Calculated properties

Co3RuB5 (space group #2) by DFT-r2SCAN -> crystal density 7.68 g/cc, signed distance to the hull of all other phases (positive above) 158 meV atom⁻¹, cohesive energy per atom 5.85 eV per atom, D(EF) 0.39 per eV per atom
Mo2CuGa2Al3 (space group #115) by DFT-r2SCAN -> crystal density 6.88 g/cc, cohesive energy per atom 4.25 eV per atom, D(EF) 0.091 per eV per atom
BeAl2SiP4 (space group I-4) by DFT-r2SCAN -> crystal density 2.41 g/cc, signed distance to the hull of all other phases (positive above) 18 meV atom⁻¹, cohesive energy per atom 4.24 eV per atom
Nb3Be2Ga2Si2 (space group #71) by DFT-r2SCAN -> crystal density 6.40 g/cc, signed distance to the hull of all other phases (positive above) 21 meV atom⁻¹, cohesive energy per atom 5.12 eV per atom, D(EF) 0.25 per eV per atom
Ti2InN (space group #194) by DFT-r2SCAN -> crystal density 6.52 g/cc, signed distance to the hull of all other phases (positive above) -52 meV atom⁻¹, cohesive energy per atom 5.35 eV per atom, D(EF) 0.56 per eV per atom; vs lab value: density = 6.54 g/cm³ (theoretical density from lattice parameters)
Ta2ReIr3Zn2 (space group #224), NM calculation by DFT-r2SCAN -> crystal density 17.47 g/cc, cohesive energy per atom 6.38 eV per atom, D(EF) 0.218 per eV per atom
SnC2 (space group Pa-3) by DFT-PBEsol -> crystal density 6.11 g/cc, signed distance to the hull of all other phases (positive above) 1057 meV atom⁻¹, D(EF) 0.24 per eV per atom
HfWRe2N6 (space group #63) by DFT-r2SCAN -> crystal density 12.01 g/cc, signed distance to the hull of all other phases (positive above) -121 meV atom⁻¹, cohesive energy per atom 6.59 eV per atom
Co4Mn19S14 (space group Amm2) by DFT-r2SCAN -> crystal density 4.06 g/cc, signed distance to the hull of all other phases (positive above) 51 meV atom⁻¹, cohesive energy per atom 4.13 eV per atom, D(EF) 0.14 per eV per atom
Sc3Zr3TaN8 (space group #166) by DFT-r2SCAN -> crystal density 6.35 g/cc, signed distance to the hull of all other phases (positive above) 34 meV atom⁻¹, cohesive energy per atom 6.92 eV per atom, D(EF) 0.15 per eV per atom
Lu2Hf2N3 (space group #12) by DFT-r2SCAN -> crystal density 12.46 g/cc, signed distance to the hull of all other phases (positive above) 80 meV atom⁻¹, cohesive energy per atom 6.81 eV per atom, D(EF) 0.26 per eV per atom
BaSrErTaO6 (space group #82), NM calculation by r2SCAN+rVV10 -> crystal density 7.77 g/cc